Simulation summary

## Gd$_{3}$AlO$_{6}$ in Cmc2$_{1}$, neutral missing Al atom (VAl), 40 atoms/cell
DFT-HSE06 results
remark: doubtful
theoretical largest spacing between adjacent energy levels near the Fermi level: 3.572 eV
theoretical energy of the lowest unoccupied state relative to the highest occupied state: 0.155 eV
total spin moment m$_{s}$ of the cell: 81 μ_B
largest on-site spin moment: 6.929 μ_B

## Ti2Se3 in P21/m, neutral Se vacancy (3-fold site), 30-atom cell
DFT-r2SCAN results
avg. 1NN radial relaxation around the defect (+ outward, − inward): 0.308 Å
largest displacement of a host atom: 0.348 Å

## niobium (Nb) in Cccm, (001) slab, 4.8 Å thick film
DFT-PBEsol results
surface energy σ: 2.18 J m-2
measured: Nb (Im-3m): mean surface energy 2.1 J/m² (high temperature, printed temperature unit doubtful)

## tetragonal germanium dioxide, Rh-for-Ge substitution (RhGe), substituted fraction x = 1/8
DFT-r2SCAN results
unit cell dimension a: 4.420 Å
cell parameter along the c axis: 2.905 Å
average of the 6 shortest interatomic distances from the doping site: 1.959 Å
change in cell volume per atom: 1.652 %